| formula | case | functional | remark | result |
|---|---|---|---|---|
| the gas-phase protolysis Mo((CH3)3CN)2(N(CH3)2)2 + N2H4 → Mo((CH3)3CN)2(N(CH3)2)(NH2NH) + HN(CH3)2 | - | PW6B95-D3(BJ)//ωB97X-D3(BJ) | the same calculation in ωB97M-V missed its lab check on transition metals' reaction enthalpies | ΔH_rxn at 298 K 3.1 kJ/mol |
| gas-phase abstraction reaction of SnCl2 with CH3 to give SnCl and CH3Cl | - | r²SCAN-D4//ωB97X-D3(BJ) | - | ΔH_rxn at 298 K 66.0 kJ/mol |
| protonolysis reaction RuCl2(CO)3(g) + N2H4(g) → Ru(NH2NH)Cl(CO)3(g) + HCl(g) | - | PBE0-D3(BJ)//ωB97X-D3(BJ) | the same calculation in ωB97M-V missed its lab check on transition metals' reaction enthalpies | ΔH_rxn at 298 K -40.1 kJ/mol |
| reaction of Nb(CH3)3Cl2 with Si2H6 to form Nb(SiH3)(CH3)2Cl2 and SiH3CH3 in the gas phase | - | r²SCAN-D4//ωB97X-D3(BJ) | not checked against measurements | ΔH_rxn at 298 K -3.5 kJ/mol |
| the gas-phase protolysis InCp + HCl → InCl + CpH | - | CCSD(T)//ωB97X-D3(BJ) | - | ΔH_rxn at 298 K -17.2 kJ/mol |
| gas-phase insertion pathway from RhH(CO)4 + SiF2 to Rh(SiHF2)(CO)4 | - | r²SCAN-D4//ωB97X-D3(BJ) | the same calculation in ωB97M-V missed its lab check on transition metals' reaction enthalpies | ΔH_rxn at 298 K -202.2 kJ/mol |
| gas-phase abstraction Cu(P(CH3)3)(acac) + Cl → Cu(P(CH2)(CH3)2)(acac) + HCl | acac: acetylacetonate | PBE0-D3(BJ)//ωB97X-D3(BJ) | the same calculation in ωB97M-V missed its lab check on transition metals' reaction enthalpies | ΔH_rxn at 298 K -24.3 kJ/mol |
| the gas-phase ligand exchange TaCp(CO)4 + AlCl3 → TaCl(CO)4 + AlCpCl2 | - | ωB97M-V//ωB97X-D3(BJ) | not checked against measurements | ΔH_rxn at 298 K 146.3 kJ/mol; Gibbs free energy of reaction at 100 °C and 1 bar 140.2 kJ/mol; Gibbs free energy of reaction at 200 °C and 1 bar 138.5 kJ/mol; Gibbs free energy of reaction at 300 °C and 1 bar 136.7 kJ/mol; Gibbs free energy of reaction at 400 °C and 1 bar 135.0 kJ/mol |
| the gas-phase abstraction Pt(MeCp)(CH3)3 + O → Pt(MeCp)(CH2)(CH3)2 + OH | - | r²SCAN-D4//ωB97X-D3(BJ) | the same calculation in ωB97M-V missed its lab check on transition metals' reaction enthalpies | ΔH_rxn at 298 K -40.2 kJ/mol |
| gas-phase protolysis Si(CH3)3(N(CH3)2) + CH3CH2OH → Si(CH3)2(N(CH3)2)(OCH2CH3) + CH4 | - | ωB97M-V//ωB97X-D3(BJ) | - | ΔH_rxn at 298 K -121.5 kJ/mol; Gibbs free energy of reaction at 100 °C and 1 bar -110.2 kJ/mol; Gibbs free energy of reaction at 200 °C and 1 bar -106.3 kJ/mol; Gibbs free energy of reaction at 300 °C and 1 bar -102.1 kJ/mol; Gibbs free energy of reaction at 400 °C and 1 bar -97.8 kJ/mol |
| gas-phase reaction Hf(CH3O)(MeCp)2(CH3) + SiH3OSiOSiH3 → Hf(Si(CH3)(OSiH3)2)(CH3O)(MeCp)2 | second reactant: a molecular model of a twofold Si, which is a silylene; surface modeled: silica | PBE0-D3(BJ)//ωB97X-D3(BJ) | not checked against measurements | ΔH_rxn at 298 K -200.4 kJ/mol |
| protonolysis reaction Ti(NH2)2Cl2(g) + NH3(g) → Ti(NH2)3Cl(g) + HCl(g) | - | PBE0-D3(BJ)//ωB97X-D3(BJ) | the same calculation in ωB97M-V missed its lab check on transition metals' reaction enthalpies | ΔH_rxn at 298 K 81.0 kJ/mol |
| vapor-phase ligand metathesis of BBr3 with BCl3 giving BBr2Cl and BBrCl2 | - | CCSD(T)//ωB97X-D3(BJ) | not checked against measurements | ΔH_rxn at 298 K 0.8 kJ/mol |
| vapor-phase ligand metathesis of MoF5 with SiH(CH3)3 giving MoHF4 and SiF(CH3)3 | - | PBE0-D3(BJ)//ωB97X-D3(BJ) | not checked against measurements | ΔH_rxn at 298 K -60.5 kJ/mol |
| the gas-phase abstraction Rh(EtCp)(chd) + OH → Rh(cyclo[C(CHCH3)CHCHCHCH])(chd) + H2O | chd: 1,3-cyclohexadiene | ωB97M-V//ωB97X-D3(BJ) | this method missed its lab check on transition metals' reaction enthalpies | ΔH_rxn at 298 K -115.9 kJ/mol; Gibbs free energy of reaction at 100 °C and 1 bar -125.1 kJ/mol; Gibbs free energy of reaction at 200 °C and 1 bar -127.5 kJ/mol; Gibbs free energy of reaction at 300 °C and 1 bar -129.8 kJ/mol; Gibbs free energy of reaction at 400 °C and 1 bar -132.1 kJ/mol |
| protonolysis reaction HfCl4(g) + PH3(g) → Hf(PH2)Cl3(g) + HCl(g) | - | ωB97M-V//ωB97X-D3(BJ) | this method missed its lab check on transition metals' reaction enthalpies | ΔH_rxn at 298 K 144.7 kJ/mol; Gibbs free energy of reaction at 100 °C and 1 bar 136.8 kJ/mol; Gibbs free energy of reaction at 200 °C and 1 bar 134.6 kJ/mol; Gibbs free energy of reaction at 300 °C and 1 bar 132.2 kJ/mol; Gibbs free energy of reaction at 400 °C and 1 bar 129.7 kJ/mol |
| vapor-phase ligand metathesis of Ti(CH3)Cl3 with SiH2I2 giving TiCl3I and SiH2ICH3 | - | CCSD(T)//ωB97X-D3(BJ) | not checked against measurements | ΔH_rxn at 298 K -80.8 kJ/mol |
| protonolysis reaction TaBr3I2(g) + HI(g) → TaBr2I3(g) + HBr(g) | - | ωB97M-V//ωB97X-D3(BJ) | this method missed its lab check on transition metals' reaction enthalpies | ΔH_rxn at 298 K 13.1 kJ/mol; Gibbs free energy of reaction at 100 °C and 1 bar 17.2 kJ/mol; Gibbs free energy of reaction at 200 °C and 1 bar 18.4 kJ/mol; Gibbs free energy of reaction at 300 °C and 1 bar 19.7 kJ/mol; Gibbs free energy of reaction at 400 °C and 1 bar 21.0 kJ/mol |
| the gas-phase protolysis Ta(OH)3Cl2 + H2O → Ta(OH)4Cl + HCl | - | ωB97M-V//ωB97X-D3(BJ) | this method missed its lab check on transition metals' reaction enthalpies | ΔH_rxn at 298 K 8.3 kJ/mol; Gibbs free energy of reaction at 100 °C and 1 bar 11.9 kJ/mol; Gibbs free energy of reaction at 200 °C and 1 bar 12.4 kJ/mol; Gibbs free energy of reaction at 300 °C and 1 bar 12.8 kJ/mol; Gibbs free energy of reaction at 400 °C and 1 bar 13.0 kJ/mol |
| protonolysis reaction Mo(CH2CHCH2)4(g) + HCl(g) → Mo(CH2CHCH2)3Cl(g) + CH3CHCH2(g) | - | ωB97M-V//ωB97X-D3(BJ) | this method missed its lab check on transition metals' reaction enthalpies | ΔH_rxn at 298 K -65.5 kJ/mol; Gibbs free energy of reaction at 100 °C and 1 bar -95.0 kJ/mol; Gibbs free energy of reaction at 200 °C and 1 bar -102.3 kJ/mol; Gibbs free energy of reaction at 300 °C and 1 bar -109.3 kJ/mol; Gibbs free energy of reaction at 400 °C and 1 bar -116.2 kJ/mol |
| abstraction reaction Al(C2H5)3 + Cl → Al(CH3CH)(C2H5)2 + HCl in the gas phase | - | r²SCAN-D4//ωB97X-D3(BJ) | - | ΔH_rxn at 298 K -61.4 kJ/mol |
| gas-phase Rh(C2H4)(acac) + PH3 oxidative addition yielding RhH(C2H4)(acac)(PH2) | acac: acetylacetonate | ωB97M-V//ωB97X-D3(BJ) | this method missed its lab check on transition metals' reaction enthalpies; the bond is only partly broken in the product | ΔH_rxn at 298 K -113.0 kJ/mol; Gibbs free energy of reaction at 100 °C and 1 bar -54.4 kJ/mol; Gibbs free energy of reaction at 200 °C and 1 bar -38.6 kJ/mol; Gibbs free energy of reaction at 300 °C and 1 bar -22.9 kJ/mol; Gibbs free energy of reaction at 400 °C and 1 bar -7.4 kJ/mol |
| gas-phase Si2H6 activation by Mo(C6H6)(CO)2 through oxidative addition to yield Mo(C6H6)(SiH3)2(CO)2 | - | PBE0-D3(BJ)//ωB97X-D3(BJ) | the same calculation in ωB97M-V missed its lab check on transition metals' reaction enthalpies; the path may end in a higher isomer of the product | ΔH_rxn at 298 K -179.3 kJ/mol |
| vapor-phase ligand metathesis of Nb(CH3)3Cl2 with Zn(C2H5)2 giving Nb(C2H5)(CH3)2Cl2 and Zn(C2H5)(CH3) | - | PBE0-D3(BJ)//ωB97X-D3(BJ) | not checked against measurements | ΔH_rxn at 298 K -16.4 kJ/mol |